- Cr1 In4 (Im-3m, #229): r2SCAN ρ$_{calc}$ 7.181 g/cm³, ⟨d$_{NN}$⟩ 2.678 Å, lattice parameter a 6.184 Å, average distance from the In site to its 2 nearest neighbors 2.678 Å
- cadmium tin nitride (I-42d, #122): PET-MAD-S 1.6 (machine-learned potential) lowest q = 0 optical phonon frequency ν$_{opt}$ (minus sign if imaginary) 102.8 cm⁻¹
- FrNa2AsS4 (I-42m): PET-MAD-S 1.6 (machine-learned potential) cell volume per atom 29.5 Å³ per atom
- calcium ferrate(VI) (I4$_1$/a, #88): PBEsol+DMFT largest paramagnetic-state d-shell local moment at long times 1.570 Bohr magnetons, maximum equal-time d-shell moment 2.190 Bohr magnetons